SiH3(NMe2) adsorbed on bare β-Si3N4(0001) (undissociated, 0.67 molecules/nm²) was studied in HSE06-D3//r2SCAN+rVV10 (remark: not checked against measurements; the surface is metastable, as it has a lower form; at best metastable, as a reacted form is lower in r2SCAN+rVV10), where its ΔE_ads (negative means binding) equals -2.40 eV.
cyclo[CH(SiI3)CHCHCHCH]/CsCl-type RuSi(110) (Ru/Si termination) was studied in RPBE//rev-vdW-DF2 (remark: the same calculation in rev-vdW-DF2 missed its lab check), where its binding energy to the surface (negative if bound) equals 0.04 eV and its formation energy with HI(g), SiH4(g), CH4(g) and H2(g) as reference species equals 4.92 eV.
Ta(NMe2)5 adsorbed on α-quartz SiO2(0001) with 9.7 geminal silanols per nm² (coverage 0.70 per nm², intact) was studied in rev-vdW-DF2//r2SCAN+rVV10 (remark: the same calculation in r2SCAN+rVV10 missed its lab check), where its ΔE_ads (negative means binding) equals -0.60 eV.
Within RPBE-D3//r2SCAN+rVV10, H2Se on a Si(100)-(2×1) slab whose dimer atoms each carry one H (undissociated, 0.85 molecules/nm²) (remark: not checked against measurements) is found to have a ΔE_ads (negative means binding) of -0.19 eV.
CO_ad on the Si termination of tetragonal MoSi2(112) already bearing O adatoms at an areal density of 7.3 nm⁻² (surface cell area 1.24 nm²) was studied in r2SCAN+rVV10//rev-vdW-DF2 (remark: the same calculation in rev-vdW-DF2 missed its lab check on clean surfaces; the surface itself rearranges; the layer rearranges into a lower form than its reference; the layer has a lower arrangement that the search missed; may include a further rebuilding of the surface), where its binding energy to the surface (negative if bound) equals -1.34 eV and its shift in adsorption energy vs. the clean surface (positive if weaker) equals -0.63 eV.
atomic H adsorbed on the clean AlN(10-10) surface (θ = 1.08 nm⁻²) was studied in rev-vdW-DF2//r2SCAN+rVV10 (remark: not checked against measurements), where its ΔE_ads (negative means binding) equals -2.62 eV and its adsorption energy with respect to 1/2 H2(g) equals -0.19 eV.
Within r2SCAN+rVV10, CH3F adsorbed on bare Ru(0001) (coverage 0.99 per nm², intact) (remark: this method missed its lab check) is found to have a ΔE_ads (negative means binding) of -0.42 eV.
Within rev-vdW-DF2//r2SCAN+rVV10, acetic acid adsorbed on bare anatase TiO2(101) (undissociated, 0.86 molecules/nm²) is found to have a ΔE_ads (negative means binding) of -1.18 eV.
Within r2SCAN+rVV10, the TiCl4/α-MoO3(010) adsorption system, bare surface (undissociated, 0.77 molecules/nm²) (remark: not checked against measurements) is found to have a ΔE_ads (negative means binding) of -0.38 eV.
(1,3-cyclohexadiene)(methylcyclopentadienyl)iridium adsorbed on Ir(111), with a quarter layer of O in fcc hollows (2×2) (undissociated, 0.98 molecules/nm²) was studied in rev-vdW-DF2 (remark: not checked against measurements), where its ΔE_ads (negative means binding) equals -1.25 eV.
Within rev-vdW-DF2, W(CO)6 on TiN(111) with the next N layer replaced by a full layer of O (undissociated, 1.08 molecules/nm²) (remark: not checked against measurements; an idealized termination) is found to have a ΔE_ads (negative means binding) of -0.35 eV.
Within r2SCAN+rVV10, HfCp(NMe2)3 adsorbed on bare monoclinic HfO2(-111) (coverage 0.76 per nm², intact) (remark: not checked against measurements) is found to have a ΔE_ads (negative means binding) of -3.05 eV.
Hf(OtBu)4 adsorbed on bare Mo(110) (undissociated, 0.65 molecules/nm²) was studied in rev-vdW-DF2 (remark: the same calculation in r2SCAN+rVV10 missed its lab check), where its ΔE_ads (negative means binding) equals -2.64 eV.
Within r2SCAN+rVV10, W(CO)6 on clean Co(0001) (undissociated, 1.19 molecules/nm²) (remark: this method missed its lab check; at best metastable, as a reacted form is lower in r2SCAN+rVV10) is found to have a ΔE_ads (negative means binding) of -2.64 eV.
hexafluorobutadiene adsorbed on fluorinated α-Al2O3(0001), with 15.3 bridging F per nm² (undissociated, 0.73 molecules/nm²) was studied in r2SCAN+rVV10 (remark: not checked against measurements), where its ΔE_ads (negative means binding) equals -0.45 eV.
VOCl3 on clean Cu(111) (undissociated, 1.14 molecules/nm²) was studied in rev-vdW-DF2 (remark: the same calculation in r2SCAN+rVV10 missed its lab check), where its ΔE_ads (negative means binding) equals -1.11 eV.
Within r2SCAN+rVV10//rev-vdW-DF2, AlH2(EtCp) adsorbed on Al/Ni-terminated NiAl(110) (remark: the same calculation in rev-vdW-DF2 missed its lab check; some starts fell apart, so it may be short-lived) is found to have a binding energy to the surface (negative if bound) of -2.73 eV and a formation energy w.r.t. Al(s) + CH4(g) + H2(g) of 5.99 eV.
adsorbed NO on the Si0.5Ge0.5(100)-2×1 surface with singly H-terminated dimers (one H per dimer atom) (undissociated, 0.82 molecules/nm²) was studied in RPBE-D3//r2SCAN+rVV10 (remark: not checked against measurements; one random arrangement of the alloy; at best metastable, as a reacted form is lower in r2SCAN+rVV10), where its ΔE_ads (negative means binding) equals -0.18 eV.
Within r2SCAN+rVV10//rev-vdW-DF2, SiH2I2/CoSi2(110) with mixed Co/Si termination (remark: the same calculation in rev-vdW-DF2 missed its lab check) is found to have a binding energy to the surface (negative if bound) of -1.06 eV and a formation energy relative to HI(g), SiH4(g) and H2(g) of -2.46 eV.
H2S adsorbed on 4H-SiC(0001), with one OH on each top Si atom (coverage 1.02 per nm², intact) was studied in HSE06-D3//r2SCAN+rVV10 (remark: not checked against measurements; an idealized termination), where its ΔE_ads (negative means binding) equals -0.25 eV.
SiH4 on a suspended single layer of MoS2 (undissociated, 0.72 molecules/nm²) was studied in RPA@PBEsol//r2SCAN+rVV10 (remark: not checked against measurements), where its ΔE_ads (negative means binding) equals -0.15 eV.
aniline adsorbed on bare Cu2O(111) (undissociated, 0.81 molecules/nm²) was studied in HSE06-D3//r2SCAN+rVV10, where its ΔE_ads (negative means binding) equals -1.98 eV.
Within r2SCAN+rVV10//rev-vdW-DF2, Ni(PF3)4 adsorbed on the Si-precovered (2.6 nm⁻²), Ni/Si-terminated (111) surface of NiSi (surface cell area 1.54 nm²) (remark: the same calculation in rev-vdW-DF2 missed its lab check on clean surfaces) is found to have a binding energy to the surface (negative if bound) of -0.63 eV and a shift in adsorption energy vs. the clean surface (positive if weaker) of 0.00 eV.
Within ωB97M-V//r2SCAN+rVV10, HCl on the (100)-(2×1) face of diamond with one H per dimer atom (undissociated, 0.99 molecules/nm²) (remark: not checked against measurements) is found to have a ΔE_ads (negative means binding) of -0.17 eV.
Within RPBE//rev-vdW-DF2, Si2Cl6 adsorbed on Si-terminated Mo3Si(110) (remark: the same calculation in rev-vdW-DF2 missed its lab check) is found to have a binding energy to the surface (negative if bound) of 0.93 eV and a formation energy relative to HCl(g), SiH4(g) and H2(g) of -3.08 eV.
BCl3 adsorbed on hydroxylated bixbyite Y2O3(111), with 3.1 bridging OH per nm² (coverage 0.52 per nm², intact) was studied in ωB97M-V//r2SCAN+rVV10 (remark: not checked against measurements), where its ΔE_ads (negative means binding) equals -3.60 eV.
atomic N adsorbed on bare W(110) (coverage 0.88 per nm²) was studied in RPA@PBEsol//r2SCAN+rVV10 (remark: not checked against measurements; the RPA's k-mesh may be too coarse), where its ΔE_ads (negative means binding) equals -6.52 eV.
Al(C2H5)2F adsorbed on Al-terminated Al3Ta(110) was studied in optB88-vdW//rev-vdW-DF2 (remark: the same calculation in rev-vdW-DF2 missed its lab check), where its binding energy to the surface (negative if bound) equals -1.74 eV and its ΔE_form (ref. Al(s), CH4(g), HF(g), H2(g)) equals -0.48 eV.
Rh(211) with adsorbed Al(CH3)F2 was studied in optB88-vdW//rev-vdW-DF2 (remark: the same calculation in rev-vdW-DF2 missed its lab check; some starts fell apart, so it may be short-lived), where its binding energy to the surface (negative if bound) equals -1.86 eV and its ΔE_form (ref. Al(s), CH4(g), HF(g), H2(g)) equals -4.20 eV.
Within rev-vdW-DF2, WF6 on unpassivated RuAl(110) (undissociated, 1.00 molecules/nm²) (remark: the same calculation in r2SCAN+rVV10 missed its lab check; partly dissociated, with a bond stretched by over 18%; at best metastable, as a reacted form is lower in r2SCAN+rVV10) is found to have a ΔE_ads (negative means binding) of -1.58 eV.
CH2CHCHCCCH2/IrAl(110) with mixed Al/Ir termination was studied in RPBE//rev-vdW-DF2 (remark: the same calculation in rev-vdW-DF2 missed its lab check), where its binding energy to the surface (negative if bound) equals -1.84 eV and its E_f (vs. CH4(g), H2(g)) equals 7.94 eV.
Within HSE06-D3//r2SCAN+rVV10, H2O adsorbed on fluorinated hexagonal La2O3(0001), with 15.0 F per nm² (coverage 0.83 per nm², intact) (remark: not checked against measurements; one of several forms of this termination; the surface is metastable, as it has a lower form; a bond of the surface opens) is found to have a ΔE_ads (negative means binding) of -0.76 eV.